DFT results

BaAl2Se2Te2 in Cccm, P_Se center, 1 in 8 | DFT-LDA (remark: doubtful: the moment doesn't fit the electron count, so bands are partly filled on this k-mesh) | computed maximum gap around the Fermi energy 1.696 eV | computed gap between the highest occupied and lowest unoccupied levels 0.000 eV